DFT results

According to DFT-HSE06, La4O4TeS [#65] (remark: doubtful: it includes the strain energy of another functional's geometry) has a formation energy referenced to the I4/mmm phases of La2O2Te and La2O2S of 19.20 meV/atom.